When MgNdSi₂ (I4₁/amd) is calculated with DFT-r2SCAN, the bulk modulus B0 is 78 GPa.

When the AuWTa₂ (001) surface (P4/nmm) is calculated with DFT-r2SCAN, the adsorption energy of the undissociated H₂O molecule with the r²SCAN meta-GGA is -0.25 eV.

When Heusler InTiNi₂ is calculated with DFT-r2SCAN, the theoretical E_gap is 0.0 eV.

We ran band alignment (HSE06, as a correction to r2SCAN+rVV10) on the (0001) surface of Mg5O4(OH)F (P-3m1) (against: CdTe) and found that its electron injection barrier from CdTe at the most stable face (HSE06) is -2.83 eV, its HSE06 valence band offset (hole barrier) from CdTe at the most stable surface is 4.18 eV and its lowest carrier injection barrier from CdTe calculated with the HSE06 hybrid functional is -2.83 eV.

We ran a fit to the RPA's screening (on r2SCAN's bands) on SnAl₂CdAs₄ (I-4) and found that its inverse screening radius is 1.17 Å⁻¹.

When Pt₂Ni₄W₃ (Cmcm) is calculated with DFT-r2SCAN, the volume per atom is 13 Å^3/atom.

We ran RPBE on the (111) surface plane of isomertieite (Pd₁₁Sb₂As₂) and found that its RPBE ΔE_ads(*H) is -0.36 eV, its RPBE ΔE_ads(*S) is -0.84 eV and its RPBE adsorption energy difference E_ads(H) − E_ads(S) is 0.48 eV.

When CuAg₂AsS₄ (Pmn2₁) is calculated with DFT-r2SCAN, the net magnetic moment μ is 0.0 μB/atom.